Calculated properties

## rhombohedral CdNaI₃ (R3̄, rhombohedral), under biaxial strain of -2% in the (0001) plane
HSE06 hybrid DFT results
calculated E_gap: 3.31 eV

## rhombohedral As₄Te₃ (R3̄m, rhombohedral), under biaxial strain of -1.6% in the (0001) plane
DFT (PBEsol) results
remark: doubtful: it relaxed to a cell whose proportions differ from the given one's by over 8%
calculated E_gap: 0.00 eV

## Cu2Co3PtAl2 (Pmmm)
DFT (PBEsol) results
remark: doubtful: it relaxed to a cell whose proportions differ from the given one's by over 8%
calculated E_gap: 0.00 eV

## trigonal Bi₂SrO₆ (P3̄1m, trigonal), +2% uniaxial deformation along [112̄0]
HSE06 hybrid DFT results
calculated E_gap: 2.60 eV
measured: unstrained Bi2SrO6 (P-31m): optical gap = 1.93 eV (diffuse reflectance)

## orthorhombic NiPtFe₃Cu (Pmm2, orthorhombic), under an applied pressure of 2.5 GPa
HSE06 hybrid DFT results
calculated E_gap: 0.00 eV

## monoclinic Cd₃MgSeTe₃ (Cm, monoclinic)
HSE06 hybrid DFT results
calculated E_gap: 1.62 eV

## C3H9ClSi (P21/m), +5.4% shear strain between [001] and [010]
rVV10 results
calculated E_gap: 5.61 eV

## triclinic C₁₄H₁₄N₄O₄ (P1̄, triclinic), under an applied pressure of 2 GPa
rVV10 results
calculated E_gap: 1.56 eV